DFT-PBEsol gives TaRh (space group P4/nmm) a lowest zone-center optical phonon frequency (negative if imaginary) of 119.7 cm^-1.